Calculated properties

PBEsol on r²SCAN geometries predicts that the recoil ejection of Ge from the surface of bare Ge(111), with adatoms and rest atoms (2×2) (outward normal recoil of the highest atom, an Ge with 4 Ge-Ge surface bonds, cell area 1.66 nm², 0 K) (remark: the same calculation in r2SCAN missed its lab check on differences between elements' cohesive energies) has a rigid dissociation energy for loss of neutral Ge (no atoms relaxed) of 5.32 eV.
rev-vdW-DF2 gives the reaction CH2CH* → CH2C* + H* on Al-terminated Ni2Al3(10-11) (remark: not checked against measurements) a reaction energy for separately adsorbed reactants and products of -0.27 eV.
PBE0-D4//rev-vdW-DF2 predicts that solid Tl(acac) (molecular crystal, space group Iba2, 4 formula units per primitive cell) (remark: the same calculation in rev-vdW-DF2 missed its lab check on differences between like compounds; melting and decomposition are ignored; this method overstates metal-organics' vapor pressures, on average over tenfold; the molecule's bonding changes as it leaves the crystal) has a log10 VP (Pa, 25 °C) of -3.7, a log10 VP (Pa, 75 °C) of -1.0, a log10 VP (Pa, 125 °C) of 1.0, a log10 VP (Pa, 175 °C) of 2.5 and a temperature at which the vapour pressure of the solid reaches 1 Torr of 433 K.
rev-vdW-DF2 predicts that the band of the antisymmetric C-H stretch of CH3 bonded to N (the higher in wavenumber of 2 such; 10 modes per cell) at the reacting site after the step Hf(NMe2)4 → Hf(NMe2)3* + NMe2* on bare Al(111) surface (1.1 nm² supercell) (remark: the product may have lower forms) has a mean bond distance of the stretching bonds of 1.105 Å.
HISS predicts that the v_C–O_C complex in 4H-SiC (P63mc, no. 186) (h and k C sites, moment 0 μB for q = 0 and 1 μB for q = -1, metastable structure for q = 0) (remark: such values missed their lab check) has a photoluminescence linewidth at 0 K for recombination of a valence-band hole with the defect in charge state -1 of 0.40 eV.
DFT-r2SCAN predicts that an In atom (with a share of the trapped electrons; neighbours O at 2.12, 2.19, 2.21 and 2.49 Å; nearest metal In at 2.70 Å; 3.76 Å from the defect) at interstitial H (charge -1; as a hydroxyl; nearest metals Ga at 2.4 Å, Ga at 2.5 Å, In at 2.6 Å, Ga at 2.8 Å and In at 3.2 Å) in amorphous In-Ga-Zn-O (In:Ga:Zn = 2:3:1) (remark: such values missed their lab check, which had only other elements; a learned potential made the glass; the structure isn't a minimum in HSE06; metals trap two of the electrons, and in HSE06 such forms are almost never as stable as charge +1) has a C_Q(¹¹⁵In) of -302 MHz and a quadrupolar asymmetry of 0.25.
PBEsol ΔSCF on HSE06 geometries predicts that a Zn atom (bonded to 4 O at 1.92 to 2.02 Å; 4.3 Å from the defect's centre; 5.1 Å into the amorphous InGaZn4O7 from the interface) at N on O's site with added H (charge +3; spin moment 1 μB; 5.8 Å into the amorphous InGaZn4O7 from the interface) in a stack of Al2O3 on InGaZn4O7 (both amorphous) (remark: atoms' shifts narrowly missed their lab check; one small model of the interface; includes a wider rearrangement of the stack; atoms move off their sites) has a ΔE_B^initial(Zn 2p) vs. the same atom without the defect of 0.94 eV and a contribution of final-state screening to the zinc 2p XPS shift compared with the same atom without the defect of -0.16 eV.
RPBE//r²SCAN+rVV10 predicts that the etch reaction CoCl2(s) + 2 Hdmae(g) → Co(dmae)2(g) + 2 HCl(g) (dmae = 2-dimethylaminoethoxide) of bulk CoCl2 (R-3m) (remark: only r2SCAN+rVV10 has a lab check's verdict) has an overall reaction energy per atom removed of 1.13 eV.
DD-PBE0 on HSE06 geometries predicts that the Ta_Zr–La_Zr complex in baddeleyite (ZrO2) (charge +1, spin 1/2, about C1 symmetry, nucleus: Ta with 7 O at 1.90 to 2.33 Å, part of the defect, 2.12 Å from the atom with the most spin) (remark: transition-metal guests' couplings missed their lab check; a lower, rearranged state exists; the PAW potential made test molecules' isotropic parts too large; the isotropic part lacks core polarization) has an isotropic hyperfine coupling constant of ¹⁸¹Ta of -63.4 MHz.
HSE06 on r²SCAN+rVV10 geometries predicts that vacancy-compensated Sc-doped HfO2 in the antipolar Pbca structure, 6.25% Sc on cation sites, 1.56% V_O on O sites (polar-phase (111) in-plane lattice, ε_∥ = -3%, this phase in its lowest-energy epitaxial orientation, single quasirandom Hf30Sc2O63 supercell) (remark: not checked against measurements) has a film energy relative to the polar orthorhombic phase (Pca2_1) film of -25.7 meV per formula unit.
ωB97M-V/C-PCM//B3LYP-D4 gives the reaction of the F⁻ anion with SiF3–OSi(OH)3 (model compound for SiO2) that cleaves the Si–O linkage in water (1 M etchant, 2 more waters treated explicitly, associative channel) (remark: this method missed its lab check) a ΔG of the reactant complex vs. separated reactants (25 °C) of -5.7 kJ mol⁻¹, a relative Gibbs energy of intermediate 1 (adduct, 25 °C, separated reactants = 0) of -54.5 kJ mol⁻¹, a G_rel(TS2) at 25 °C (Si–O bond making, isolated reactants = 0) of -35.1 kJ mol⁻¹, a ΔG(IM2) relative to isolated reactants (adduct, T = 25 °C) of -46.0 kJ mol⁻¹, a ΔG‡ of TS3 (step with 2 H transfers) with respect to the separated reactants at 25 °C of -5.8 kJ mol⁻¹ and a free energy of adduct intermediate IM3 with respect to the isolated reactants at 25 °C of -25.6 kJ mol⁻¹.
r²SCAN+rVV10 predicts that the reaction Si-O + CH3OH → Si-OCH3 + H-O of one molecule with one Si-O bond in amorphous organosilicate dielectric (SiCOH) containing one -CH3 group per silicon atom (simulated as Si22C22O33H66) (attack on Si bonded to 4 O, cleaving one 1.63 Å bond to O that bridges 2 Si at 128°, site chosen for low product energy) (remark: not checked against measurements; the glass is a bond-switching model) has an encounter complex energy relative to the infinitely separated molecule and glass of -0.11 eV.
r²SCAN on r²SCAN+rVV10 geometries gives Sb-doped 2H-MoS2 (P63/mmc) with 2.08% of S sites substituted (7.7×10²⁰ cm⁻³) (bulk layered solid, periodic dopant array in the neutral charge state, lattice constrained to that of the undoped solid (r2SCAN+rVV10)) (remark: not checked against measurements) a SOC-induced change in E_VBM − E_F (undoped host, rigid-band approximation, same hole concentration) of 0.000 eV.
ωB97M-V//r²SCAN+rVV10 with a CCSD(T) cluster correction gives the etch step (*O)SiF3 + Cl2(g) → *OCl + SiClF3(g) (Cl2 breaking the last Si-O back bond; once the site has reacted with 1 HF) on α-quartz SiO2(0001) with 9.7 F per nm² (1.44 nm² cell) (remark: r2SCAN+rVV10 missed its lab check on barriers; a lower path may exist) an intrinsic barrier from the adsorbed state of 3.28 eV, a transition-state energy vs. reactants at infinite separation of 3.05 eV, an activation energy of the reverse reaction, measured from the adsorbed products of 1.69 eV and an overall energy barrier, desorption included (largest energy rise from any state to any later state) of 3.28 eV.
DFT-r2SCAN predicts that Mg at the Ru(0001)/β-Si3N4(0001) coincidence interface (site of lowest segregation energy, one solute atom per 1.58 nm², near-coincidence match of 25:3 surface cells, in-plane rotation 30°, misfit accommodated by straining Si3N4 2.6% and 2.6%) (remark: an idealized interface, with no sites tried inside the Si3N4) has a Hirshfeld-projected local moment on the Mg impurity atom of 0.00 μ_B.
r²SCAN+rVV10 gives Cu2 cluster adsorbed on clean GaAs(110) (lowest-energy structure found, unreacted with the surface) (remark: this method missed its lab check; the intact adatom is only metastable) an energy gain per atom on clustering of isolated adatoms (positive if clustering is favorable) of 0.56 eV and an E_(N−1) + E_1 − E_N (adsorbed clusters and isolated adatom) of 1.13 eV.